Calculated properties

r2SCAN+rVV10 on rescaled r2SCAN geometries run on dititanium nitride (space group P4_2/mnm, No. 136), S trapped at a vacancy of Ti (remark: not checked against measurements; the lowest interstitial has a host atom off its site, which may take a high barrier to reach; in the undisturbed crystal it would dissolve less, bind to vacancies more strongly and perhaps move faster) finished: common logarithm of the vacancy content per matrix atom that puts half of the S in S–vacancy complexes at 100 °C = -19.7, common logarithm of the vacancy content per matrix atom that puts half of the S in S–vacancy complexes at 400 °C = -11.0, common logarithm of the vacancy content per matrix atom that puts half of the S in S–vacancy complexes at 800 °C = -7.0
PBEsol on rescaled r2SCAN geometries run on MoSi2 (space group I4/mmm), S trapped at a vacancy of Si (remark: not checked against measurements) finished: common logarithm of the vacancy content per matrix atom that puts half of the S in S–vacancy complexes at 100 °C = -98.1, common logarithm of the vacancy content per matrix atom that puts half of the S in S–vacancy complexes at 400 °C = -54.3, common logarithm of the vacancy content per matrix atom that puts half of the S in S–vacancy complexes at 800 °C = -34.0